Calculations on the reaction Hf(NO3)4 → Hf(NO3)3* + NO3* on wurtzite CoO(0001) with 5.7 bridging OH per nm² (a model of cobalt's native oxide) (1.40 nm² cell) with r²SCAN+rVV10 yield a length of the new Hf-O bond in the product of 2.04 Å and a length of the new O-Co bond in the product of 1.99 Å.
With r²SCAN+rVV10, we obtain for the reaction O-H* + Hf(MeCp)2Me(OMe) → O-Hf(MeCp)2Me* + MeOH (Hf(MeCp)2Me(OMe) = methoxo(methyl)bis(methylcyclopentadienyl)hafnium) on amorphous InGaZnO4 film surface with an areal OH density of 6.9/nm² (slab cell with a surface area of 1.16 nm²) (remark: one patch of a glass that a learned potential made; the slab has a lower form) a length of the new Hf-O bond in the product of 1.93 Å.
Calculations on the reaction O-H* + Hf(NEtMe)4 → O-Hf(NEtMe)3* + HNEtMe (Hf(NEtMe)4 = tetrakis(ethylmethylamido)hafnium) on alpha-cristobalite SiO2(101) with 4.9 surface hydroxyls per nm² present as single silanols (slab cell with a surface area of 1.63 nm²) with r²SCAN+rVV10 yield a length of the new Hf-O bond in the product of 1.97 Å.
Calculations on the reaction O-H* + Hf(NEtMe)4 → O-Hf(NEtMe)3* + HNEtMe (Hf(NEtMe)4 = tetrakis(ethylmethylamido)hafnium) on hydroxylated m-HfO2(-111) (2.3 terminal OH/nm², 2.3 bridging OH/nm²) (slab cell with a surface area of 1.31 nm²) with r²SCAN+rVV10 yield a length of the new Hf-O bond in the product of 2.09 Å.
With r²SCAN+rVV10, we obtain for the reaction O-H* + Hf(OtBu)4 → O-Hf(OtBu)3* + tBuOH (Hf(OtBu)4 = tetrakis(tert-butoxo)hafnium) on a-Si2N2O surface with 1.7 NH2 nm⁻², 3.4 OH nm⁻² and 3.4 NH nm⁻² (slab cell with a surface area of 1.18 nm²) (remark: its edge-sharing tetrahedra may be unusually reactive; one patch of a glass that a learned potential made; the slab has a lower form) a length of the new Hf-O bond in the product of 1.95 Å.